Calculated properties

Crystal & Space group & Theory & Result \\
\hline
Y$_{2}$ScAl & Imm2, No. 44 & DFT-r2SCAN & states at the Fermi level per eV per atom of its element (Y 4d) 1.03; states at the Fermi level per eV per atom of its element (Sc 3d) 0.99; states at the Fermi level per eV per atom of its element (Al 3p) 0.36 \\
Rh$_{2}$PdIn$_{3}$ & P4/mmm, No. 123 & DFT-r2SCAN & states at the Fermi level per eV per atom of its element (Rh 4d) 0.61; states at the Fermi level per eV per atom of its element (Pd 4d) 0.24; states at the Fermi level per eV per atom of its element (In 5s) 0.035; states at the Fermi level per eV per atom of its element (In 5p) 0.24 \\
Tl$_{2}$Mn$_{2}$InSe$_{6}$ & C2/m, No. 12 & r²SCAN+rVV10 & states at the Fermi level per eV per atom of its element (Tl 6s) 0.067; states at the Fermi level per eV per atom of its element (Tl 6p) 0.13; states at the Fermi level per eV per atom of its element (Mn 3d) 0.39; states at the Fermi level per eV per atom of its element (In 5s) 0.022; states at the Fermi level per eV per atom of its element (In 5p) 0.036; states at the Fermi level per eV per atom of its element (Se 4p) 0.36 \\
ZrZn$_{12}$ & I4/mmm, No. 139 & DFT-r2SCAN & states at the Fermi level per eV per atom of its element (Zr 4d) 1.28; states at the Fermi level per eV per atom of its element (Zn 3d) 0.007 \\
YSc2Ag & Immm & DFT-r2SCAN & states at the Fermi level per eV per atom of its element (Y 4d) 1.39; states at the Fermi level per eV per atom of its element (Sc 3d) 1.49; states at the Fermi level per eV per atom of its element (Ag 4d) 0.11 \\
CaNiSn4 & Cmcm & DFT-r2SCAN & states at the Fermi level per eV per atom of its element (Ca 3d) 0.22; states at the Fermi level per eV per atom of its element (Ni 3d) 0.43; states at the Fermi level per eV per atom of its element (Sn 5s) 0.083; states at the Fermi level per eV per atom of its element (Sn 5p) 0.35 \\
NiGeP & P2$_{1}$/c, No. 14 & DFT-r2SCAN & states at the Fermi level per eV per atom of its element (Ni 3d) 0.13; states at the Fermi level per eV per atom of its element (Ge 4s) 0.021; states at the Fermi level per eV per atom of its element (Ge 4p) 0.085; states at the Fermi level per eV per atom of its element (P 3p) 0.11 \\
NdPdGa & Pnma & DFT-r2SCAN & states at the Fermi level per eV per atom of its element (Nd 5d) 0.71; states at the Fermi level per eV per atom of its element (Pd 4d) 0.17; states at the Fermi level per eV per atom of its element (Ga 4s) 0.043; states at the Fermi level per eV per atom of its element (Ga 4p) 0.64 \\
Ni$_{2}$CuZn$_{6}$ & P-3m1, No. 164 & DFT-r2SCAN & states at the Fermi level per eV per atom of its element (Ni 3d) 0.59; states at the Fermi level per eV per atom of its element (Cu 3d) 0.10; states at the Fermi level per eV per atom of its element (Zn 3d) 0.008 \\
zirconium disilicide & Fddd, No. 70 & DFT-r2SCAN & states at the Fermi level per eV per atom of its element (Zr 4d) 0.57; states at the Fermi level per eV per atom of its element (Si 3p) 0.15 \\
Hf$_{3}$BSe$_{3}$ & P2$_{1}$/m, No. 11 & DFT-r2SCAN & states at the Fermi level per eV per atom of its element (Hf 5d) 0.38; states at the Fermi level per eV per atom of its element (B 2p) 0.064; states at the Fermi level per eV per atom of its element (Se 4p) 0.084 \\
Bi2CrS4 & C2/m & DFT-r2SCAN & states at the Fermi level per eV per atom of its element (Bi 6s) 0.003; states at the Fermi level per eV per atom of its element (Bi 6p) 0.049; states at the Fermi level per eV per atom of its element (Cr 3d) 0.25; states at the Fermi level per eV per atom of its element (S 3p) 0.032 \\